First-principles data

Calculations on a Cl-on-O substitution (Cl_O) (next to 4 Ca) in Ca2Ru2O7 (space group I41/amd, #141) (1 of 28 replaced) with DFT-HSE06 yield an electronic density of states near the Fermi level (within about 0.4 eV) of 0.312 states/eV per atom.
Calculations on LaCrCl3F3 (space group Fmm2) with r2SCAN+rVV10 yield a max. atomic spin moment ms of 2.527 μ_B.
With DFT (LDA), we obtain for a neutral Te monovacancy (V_Te) (6-fold site) in BaCaZnTe3 (space group Cmcm, #63) (36-atom host supercell, chemical potentials taken from the elemental phases) (remark: doubtful: it includes the strain energy of another functional's geometry) a formation energy of 3.61 eV.
With DFT-r2SCAN, we obtain for a neutral O monovacancy (V_O) (next to 3 Al and 1 Zn) in Zn2InAl3O8 (space group R-3m, #166) (supercell of 28 atoms) a computed largest energy gap near the Fermi level of 1.725 eV and a computed HOMO-LUMO gap of 1.725 eV.
Calculations on a Si-on-Al substitution (Si_Al) in Ni2CuAl (space group R-3m, #166) (Si doping level: 12.5%) with BEEF-vdW (remark: doubtful) yield a total magnetic moment per cell of 0.028 μ_B and a max. atomic spin moment ms of 0.008 μ_B.
With DFT-PBEsol, we obtain for neutral Cu on the Ga site (Cu_Ga) (8-fold site) in MgCu5Ga2 (space group P4/mmm, #123) (32-atom host supercell, chemical potentials taken from the elemental phases) a formation energy of 0.53 eV.
With DFT-HSE06, we obtain for a Sr-on-Ba substitution (Sr_Ba) (site 2 of 3) in Ba5Ga (space group P4/mmm, #123) (1 of 20 replaced) an electronic density of states near the Fermi level (within about 0.4 eV) of 1.157 states/eV per atom.
With PBE0, we obtain for PbSnTe2 (space group P21/m, #11) a computed bandgap of 1.21 eV.